Simulation summary

With optB88-vdW//r²SCAN+rVV10, we obtain for the reaction RuO4 → RuO3* + O* at a full inhibitor layer of 3-hexyne (bound by hexyne → C6H9* + ½ H2; 3.2 per nm²), less one molecule per cell, on bare Ru(0001) (1.57 nm² cell) (remark: not checked against measurements; other bonds change too) a reaction energy (from the separated reactants to the adsorbed products) of -4.53 eV. Calculations on the reaction CH2CO* → CH2* + CO* on Mo(111) with r²SCAN+rVV10//rev-vdW-DF2 (remark: not checked against measurements) yield a reaction energy (each species adsorbed separately) of 0.03 eV.